First-principles data

Compound	Symmetry	Method	Maximum ρλ over the transport axes [×10⁻¹⁶ Ω m²]
BiGaLa2	Cmcm	r2SCAN+rVV10	241
In3Mg3Y2	Pmmm	DFT (r2SCAN)	18.8